Computed values

According to WC, ordered Zr0.5Ti0.5V5 (space group C2/m) has a calculated E_gap of 0.0 eV.
According to rev-vdW-DF2, Hf2SnSe6 (space group P-3m1) has a heat of formation of -1.0 eV per atom.
At the PET-MAD-S 1.6 (machine-learned potential) level, ScCuBaSe3 (space group P21/m) shows a mean atomic volume of 25 Å^3/atom.
According to DFT (PBEsol), ordered Sn0.5Ge2.5N4 (space group F-43m) has a K0 of 219 GPa.
According to HSE06 hybrid DFT, Ni5Ta (space group F-43m) (+2.4% axial strain in the [111] direction) has a calculated E_gap of 0.0 eV.
At the r2SCAN meta-GGA level, RhPt (space group R-3m) shows a mean atomic volume of 15 Å^3/atom.
At the MS1 level, chalcopyrite MgGeP2 (sheared by +1.5% between the [100] and [001] axes) shows a calculated minimum direct energy gap of 1.977 eV. In the lab, unstrained MgGeP2 (sphalerite, F-43m) shows a band gap of 2.0 eV.
According to optB86b-vdW, BaSrO4 (space group Cmmm) has a calculated E_gap of 2.6 eV.